Crystal & Case & Theory & Upward displacement of the H atom at 2.13 fs [Å] & Upward displacement of the H atom at 4.96 fs [Å] & Upward displacement of the H atom at 9.25 fs [Å] & Upward displacement of the H atom at 15.35 fs [Å] \\
\hline
initially bare Si(100), with buckled dimers (p(2×2)), then modified (added HBr: 3.4 per nm²) & recoil ejection of H from the surface, kick along the outward normal to the H atom, which has 1 H-Si bond to the surface and lies 0.62 Å below the highest atom, 1.18 nm² cell at 0 K, one trajectory after a recoil of 3.719 eV & r2SCAN molecular dynamics & 0.53 & 1.05 & 1.56 & 2.05 \\